{"compound": "HfZrAuAg(110) surface", "space_group": "P4mm", "system": "7.3-Å-thick slab", "method": "HSEsol", "electronic DOS in a window of about ±0.2 eV centered on the Fermi energy [states/eV per atom]": 0.591}